{"formula": "BaSrCa2Cu2N2", "sg": "Amm2", "xc": "PBEsol", "polycrystalline transverse sound velocity [km/s]": 2.475, "elastic-constant Debye temperature TD [K]": 293.9}
{"formula": "Rb2CuAuI2Br4", "sg": "Fmmm", "xc": "r²SCAN", "mean atomic volume [Å3/atom]": 34.5}
{"formula": "Sc7HfAs4", "sg": "I-42m", "xc": "PBEsol", "arithmetic mean of the Voigt and Reuss shear moduli [GPa]": 59.54, "VRH-averaged elastic modulus E [GPa]": 148.1, "largest normal-mode wavenumber at the simulation cell's Brillouin-zone center [cm^-1]": 312.9, "Poisson's ratio (Hill)": 0.244, "longitudinal wave speed cL in a polycrystal [km/s]": 5.555, "polycrystalline transverse sound velocity [km/s]": 3.234}
{"formula": "Sn3TiS8", "sg": "P3m1", "case": "neutral antisite S on the Sn sublattice (site 3 of 3), 48-atom cell", "xc": "r2SCAN+D3(BJ)", "average outward displacement of the defect's nearest neighbors [angstrom]": -0.085}
{"formula": "La2GeI2", "sg": "R-3m", "case": "P replacing Ge, 1 in 7", "xc": "r2SCAN+D3(BJ)", "lattice parameter a [angstrom]": 4.446, "c [angstrom]": 32.63, "average distance from the dopant site to its 6 nearest neighbors [angstrom]": 3.052, "relative change in volume per atom [%]": -1.145}
{"formula": "Zr6PtSb2", "sg": "P31m", "xc": "SCAN+rVV10", "DOS near EF (about ±0.4 eV) [states/eV per atom]": 0.688}
{"formula": "PbSnSe2", "sg": "P-1", "case": "neutral Pb vacancy (site 1 of 2), 24-atom cell, from the pure elements", "xc": "LDA", "remark": "doubtful: it includes the strain energy of another functional's geometry", "defect formation enthalpy ΔHf [eV]": 1.58}
{"formula": "AlGa4Ir", "sg": "I4/mcm", "xc": "OFR2", "formation energy [eV per atom]": -0.33}
{"formula": "ordered Hf0.5Ti0.5FeIrGa", "sg": "P-4m2", "xc": "PBEsol", "DOS near EF (about ±0.4 eV) [states/eV per atom]": 0.327}
{"formula": "Ba3LaAu4", "sg": "P4/mmm", "case": "neutral La-on-Ba antisite (8-fold site), 32-atom cell", "xc": "vdW-DF", "DOS near EF (about ±0.4 eV) [states/eV per atom]": 0.754}
{"formula": "InCu2", "sg": "Cmcm", "xc": "MACE-MPA-0 (machine-learned potential)", "mean atomic volume [Å3/atom]": 15.5}
{"formula": "TaS2", "sg": "R-3m", "case": "Na replacing Ta, 1 in 8", "xc": "HSE06+D3(BJ)", "energy of substitution [eV]": 2.65}
{"formula": "MgRbSbBr6", "sg": "P312", "xc": "PET-OMat-S (machine-learned potential)", "incompressibility [GPa]": 12}
{"formula": "Ni2PdPtFe2", "sg": "P4/mmm", "xc": "WC", "calculated band gap [eV]": 0.00}
{"formula": "CoFe3Mn(010) slab", "sg": "Imm2", "case": "5.2 Å film", "xc": "HSEsol", "remark": "doubtful: the result may owe much to the strain of another method's geometry", "largest atomic spin magnetic moment [μB]": 3.966}
{"formula": "Sn3PtIr2La3(10-10) slab", "sg": "P-62m", "case": "13.0 Å film", "xc": "r²SCAN", "calculated band gap [eV]": 0.00}
{"formula": "RaO", "sg": "P63/mmc", "case": "(11-20) surface, 11.6 Å film", "xc": "r²SCAN", "ionization potential [eV]": 2.04}
{"formula": "Ge3Se4", "sg": "C2/m", "xc": "HSE06", "calculated band gap [eV]": 0.00}
{"formula": "PtNi3Cu2Al4", "sg": "P3m1", "case": "(11-20) surface, 4.0 Å film", "xc": "PBEsol", "DOS near EF (about ±0.2 eV) [states/eV per atom]": 0.593}
{"formula": "Ga6Au3Sr2", "sg": "P31m", "case": "neutral Ga interstitial, 33-atom cell, from the pure elements", "xc": "SevenNet-0 (machine-learned potential)", "defect formation enthalpy ΔHf [eV]": 0.57}
{"formula": "Ag3PSe4", "sg": "Pmn21", "case": "Cr substituting for Ag (site 2 of 2), 1 in 12", "xc": "r²SCAN", "total spin magnetic moment of the cell [μB]": 5, "largest atomic spin magnetic moment [μB]": 3.952}
{"formula": "SbVS4", "sg": "C2/m", "xc": "r2SCAN+D3(BJ)", "average interlayer spacing [angstrom]": 5.762}
{"formula": "Zn3Au2(100) slab", "sg": "Fdd2", "case": "9.2 Å film", "xc": "AM05", "DOS near EF (about ±0.2 eV) [states/eV per atom]": 0.301}
{"formula": "Ta5Ni8", "sg": "R-3m", "case": "(10-11) surface, 12.2 Å film", "xc": "HSE06", "calculated band gap [eV]": 0.00}